Calculated properties

At the PBEsol level, the band of the symmetric Si-H stretch of SiH3 bonded to Ge (one mode per cell) at the reacting site after the step SiH4(g) → SiH3* + H* (at two bonded surface atoms (bare Ge and bare Ge)) on Ge(110) surface with all other sites capped by H (cell area 1.4 nm²) (remark: not checked against measurements; the product may have lower forms) shows an IR intensity per cell with the field normal to the surface of 26 km/mol.